Q: What does DFT (r2SCAN) give for an O atom (bonded to 2 In and 1 Zn; to 3 In and 1 Zn without the defect; 2.76 Å from the defect) at an O vacancy (charge +2; the missing O was bonded to 3 In; nearest metals In at 2.3 Å, In at 2.6 Å, In at 2.6 Å, Zn at 2.9 Å and In at 2.9 Å) in a-InGaZnO (In:Ga:Zn = 5:1:3) (remark: such values missed their lab check; a learned potential made the glass)?
A: The ¹⁷O C_Q is 4.10 MHz and the EFG asymmetry parameter η is 0.38.

Task: estimate the hybrid DFT (HSE06) result for Sn substituting for Ga near the a-Al2O3/a-InGa3Zn2O8 interface (in the amorphous InGa3Zn2O8, 0.7 Å away from interface 1) (remark: one site in one model; a metastable level; the glass itself may hold the carrier; includes a wider rearrangement of the stack; this method missed its lab check).
Answer: Fermi level above the amorphous InGa3Zn2O8 VBM at which charge states 0 and -1 have equal formation energy 2.28 eV

Q: What does transition-state theory on optB88-vdW//r2SCAN+rVV10 give for the reaction CH3S* + H2 → MeSH + H* at a full inhibitor layer of methanethiol (bound by MeSH + OH* → CH3S* + H2O; 4.5 per nm²) on amorphous Al2O3 with 7.2×10¹⁴ OH/cm² (1.11 nm² surface unit cell, gas-phase pressure of 10 Pa) (remark: r2SCAN+rVV10 missed its lab check on layers' densities and losses; one patch of a glass that a learned potential made; the slab has a lower form)?
A: The log₁₀ of the net reaction rate per surface site (s⁻¹) at 150 °C, side reactions ignored is -15.6, the log₁₀ of the net reaction rate per surface site (s⁻¹) at 250 °C, side reactions ignored is -12.1, the log₁₀ of the net reaction rate per surface site (s⁻¹) at 350 °C, side reactions ignored is -9.8 and the log₁₀ of the net reaction rate per surface site (s⁻¹) at 450 °C, side reactions ignored is -8.1.

Q: What does DD-r2SCAN give for Au_Si in 4H-SiC (h configuration on the Si sublattice, M(q = 0) = 3 μ_B, M(q = -1) = 2 μ_B) (remark: such values missed their lab check)?
A: The Eem^vert (e⁻ capture, initial q = 0) is 1.51 eV, the vertical photoionisation energy for electron release from charge state -1 is 2.05 eV, the vertical emission energy for recombination of a valence band hole with the defect in charge state -1 is 1.46 eV and the optical ionization energy (vertical) for hole detrapping from charge 0 is 1.99 eV.